Computed values

Q: What does r2SCAN+rVV10 give for I-42d CuInS2(101) on I-42d SiO2(110)?
A: The interfacial work of separation is 0.27 J m-2 and the interface dipole is -0.30 eV.

Task: estimate the r2SCAN + spin-orbit coupling result for electrons in Mg2Ga2Se5 (space group P-3m1) (remark: The undoped crystal's own electrons and holes change the coefficient by 10 μV/K or more up to 10¹⁸ per cm³ at 900 K, and the second set's often at heavier doping and lower temperature too. Those values hang on the gap, and on giving electrons and holes the same relaxation time. r2SCAN usually makes a gap too narrow. HSE06 gives these bands a gap of 1.24 eV).
Answer: highest power factor normalised by the relaxation time at 900 K 14 ×10¹⁰ W/(m K² s)

Task: estimate the DFT-LDA result for MgCu2 (space group Fd-3m).
Answer: elastic stiffness c33 163 GPa, elastic stiffness c44 54.6 GPa and elastic stiffness c66 54.6 GPa
In the lab, MgCu2 (Fd-3m) shows a C44 of 42.3 GPa.

Task: estimate the r²SCAN result for CaCoIr (space group No. 74).
Answer: electric field gradient Vzz at Ir -22.6 ×10²¹ V/m², EFG asymmetry parameter η at the Ir site 0.20, magnitude of the Ir quadrupole coupling constant 445 MHz and highest nuclear quadrupole resonance frequency of iridium 224 MHz

Task: estimate the r²SCAN result for GaAl2P3 (space group No. 9).
Answer: rms vibrational amplitude of gallium along a single axis at T = 298 K 0.083 Å, rms vibrational amplitude of aluminum along a single axis at T = 298 K 0.083 Å and rms vibrational amplitude of phosphorus along a single axis at T = 298 K 0.078 Å

Task: estimate the r2SCAN + spin-orbit coupling result for VFePt3 (space group No. 15).
Answer: magnetocrystalline anisotropy constant 4.21 MJ/m³, magnetocrystalline anisotropy energy 0.94 meV per magnetic atom, magnetocrystalline anisotropy field μ₀H_A 28 T, dimensionless magnetic hardness (κ) 6.03 and theoretical maximum energy product 29 kJ/m³

Q: What does r2SCAN+rVV10 give for SiSe2 (space group No. 122)?
A: The rms vibrational amplitude of silicon along a single axis at T = 298 K is 0.097 Å and the rms vibrational amplitude of selenium along a single axis at T = 298 K is 0.110 Å.

Q: What does r2SCAN+rVV10 with HSE06 band edges give for copper-site manganese (Mn_Cu) in Cu2MoSe4 (space group No. 111) (growth conditions most conducive to defect formation)?
A: The E_form at the VBM (q = +1) is 1.03 eV and the E_form at the VBM (q = 0) is 1.21 eV.

Task: estimate the r2SCAN+rVV10 result for chalcopyrite CuBS2 (101)/trigonal SiO2 (10-10).
Answer: closest atomic contact across the interface 1.33 Å

Task: estimate the r²SCAN result for Rh4PdPt4 (space group I4/mmm).
Answer: electric field gradient Vzz at Pt -0.47 ×10²¹ V/m² and EFG asymmetry parameter η at the Pt site 0.58

Task: estimate the HSE result for a missing selenium atom (v_Se) in Te2Se (space group No. 186) (remark: further charges may be stable).
Answer: transition level (2+/0) above Ev 0.66 eV and transition level (2+/0) below Ec 0.14 eV

Task: estimate the r²SCAN result for CsEu2F7 (space group No. 12).
Answer: volume per atom 19 Å³ per atom

Task: estimate the r2SCAN+rVV10 result for MgGaAlTe2Se2 (space group No. 5).
Answer: Al a-axis RMS displacement at 298 K 0.110 Å, rms vibrational amplitude of Al in the b direction at 298 K 0.106 Å, 298 K rms displacement ⟨u_c²⟩^(1/2) of aluminum atoms 0.116 Å, Te a-axis RMS displacement at 298 K 0.111 Å, rms vibrational amplitude of Te in the b direction at 298 K 0.118 Å and 298 K rms displacement ⟨u_c²⟩^(1/2) of tellurium atoms 0.108 Å

Q: What does r2SCAN+rVV10 shifted to the HSE06 gap give for CsAuBr2F (space group I4/mmm)?
A: The optical absorption coefficient for vertical transitions at a wavelength of 589 nm is 36 per μm.

Task: estimate the r²SCAN result for the 197Au Mössbauer spectrum of YAuGe (space group P-62m).
Answer: electric quadrupole splitting at the gold nucleus -1.07 mm/s, electric field gradient Vzz at Au -9.57 ×10²¹ V/m² and EFG asymmetry parameter η at the Au site 0.56

Task: estimate the r2SCAN+rVV10 result for TlGaSnSe3 (space group No. 63).
Answer: EFG asymmetry parameter η at the Tl site 0.49